DFT results

| crystal | symmetry | system | functional | remark | result |
|---|---|---|---|---|---|
| C2 adsorbed on Ru(10-15) precovered with 8.9 O per nm² | - | 1.35 nm² cell | optB88-vdW//rev-vdW-DF2 | the same calculation in rev-vdW-DF2 missed its lab check on clean surfaces; the layer rearranges into a higher form than its reference, and a lower one may exist; the search may have missed a lower arrangement of the layer | formation energy (against CH4(g) and H2(g)) 3.29 eV; change in adsorption energy from the clean surface (positive if weaker) 1.24 eV |
| Ti₅Si₃ | No. 193 | Fᵢ, ground-state configuration, F adjacent to 6 Ti | DFT-r2SCAN | - | shortest F-Ti distance 2.31 Å; distance of F from the nearest ideal Ti site 2.26 Å |
| B at the Σ5 (210)[001] symmetric tilt grain boundary in bcc W | - | 1.11 solute atoms per nm² | DFT-PBEsol | the same calculation in r2SCAN missed its lab check | segregation energy from its most stable site in bulk W (negative if bound) (most stable site) -4.16 eV |
| hydroxylated α-cristobalite SiO₂(101) (single silanols, 4.9 OH/nm²) | - | band of the umbrella of CH3 bonded to C (2 modes per cell) at the reacting site after the step O-SiMe3* + AlMe2(OiPr) → O-AlMe(OiPr)* + SiMe4 (earlier: SiMe3(NMe2) binds at O-H and loses NMe2 as HNMe2), A_cell = 1.6 nm² | r2SCAN+rVV10 | not checked against measurements; the product may have lower forms | infrared intensity (per cell, field normal to the surface) 15 km/mol |
| monoclinic HfO₂ | - | N_O–Zr_Hf complex, q = 0, S = 1/2, 3-fold coordinated O site with a mean Hf–O distance of 2.08 Å, approximate C1 symmetry | DFT-HSE06 | this charge is never the stable one | net spin on all the Hf atoms 0.01 electrons; net spin on all the N atoms 0.85 electrons; net spin on all the O atoms 0.15 electrons; net spin on all the Zr atoms -0.01 electrons |
| splitting of CH₂CH* into CH₂* + CH* on the mixed hafnium/nitrogen-terminated HfN(100) surface | - | - | RPBE//rev-vdW-DF2 | - | activation barrier from the adsorbed reactant 2.11 eV |
| β-phase Si₃N₄ (0001) surface with areal densities of 6.0 NH₂/nm² and 6.0 NH/nm² | - | band of the bend of NH bonded to two Si (mixed with the rock of NH2 bonded to Si; the lower in wavenumber of 2 such; one mode per cell) at the reacting site before the step N-MoF5* + NH3 → N-MoF4(NH2)* + HF (earlier: MoF6 binds at N-H and loses F as HF; one surface proton had also moved), A_cell = 1.5 nm² | rev-vdW-DF2 | such values missed their lab check in r2SCAN+rVV10 | harmonic wavenumber 803 cm-1 |
| adsorbed H₂O₂ on the iridium (111) surface already bearing 1.9 methylcyclopentadienyl groups per square nanometer | - | lateral cell area: 1.61 nm² | optB88-vdW//rev-vdW-DF2 | the same calculation in rev-vdW-DF2 missed its lab check on clean surfaces; the clean surface's cell may differ in width | change in adsorption energy from the clean surface (positive if weaker) -0.06 eV |